{"formula": "tetragonal Mg3Cd2Se5", "sg": "I-4m2", "xc": "HSE06", "heat of formation [eV/atom]": -1.15}
{"formula": "Ta5Pt3", "sg": "Cmmm", "xc": "r²SCAN", "heat of formation [eV/atom]": -0.49}
{"formula": "rhombohedral Li2SnI6", "sg": "R-3", "xc": "vdW-DF3-opt2", "heat of formation [eV/atom]": -1.05}
{"formula": "trigonal Ga6P2As3Sb", "sg": "P3m1", "xc": "PBEsol", "heat of formation [eV/atom]": -0.27}